[harmonic transition-state theory on RPBE//rev-vdW-DF2] the reaction MoO2F* → MoO2* + F* on Mo(110) precovered with 16.9 Si per nm², 1.12 nm² cell (remark: the barrier may be too high, as the path starts above the reactants' lowest state): log10 of the reverse rate constant in s⁻¹ at 300 °C, per site at unit coverages = 0.4
[ωB97M-V/C-PCM//B3LYP-D4] splitting of the Si–N linkage of Si(OSiH₃)₃-NHSiH₃ (a molecular model of silicon oxynitride) by the F⁻ anion in aqueous media, associative pathway, 3 additional explicit waters, etchant concentration 1 mol/L (remark: this method missed its lab check): ΔG(separated reactants → reactant complex) at 25 °C = 33.9 kJ/mol, Gibbs free energy of the first transition state (Si-O bond formation and H transfer) relative to the separated reactants at 25 °C = 74.0 kJ/mol, Gibbs free energy of the first intermediate (adduct) relative to the separated reactants at 25 °C = 54.8 kJ/mol, TS2 free energy vs. free reactants (2 H transfers, 25 °C) = 82.6 kJ/mol, relative free energy at 25 °C of the adduct formed as the second intermediate, with the sum of the isolated reactants set to zero = 32.1 kJ/mol, free-energy change at 25 °C on going from the isolated reactants to the third transition state (formation of the Si-F bond) = 71.9 kJ/mol